DFT results

Calculations on Na2CrTi2S6 (C2/m, No. 12) with r²SCAN yield a chromium site moment of 2.73 Bohr magnetons and a titanium site moment of 0.43 Bohr magnetons. With r2SCAN+rVV10, we obtain for GaNb4Te8 (R3m) a Vzz(Ga) of -1.32 ×10²¹ V/m², a ηQ(Ga) of 0.00, a modulus of the gallium nuclear quadrupole coupling e²Qq/h of 5.46 MHz and a highest nuclear quadrupole resonance frequency of gallium of 2.73 MHz.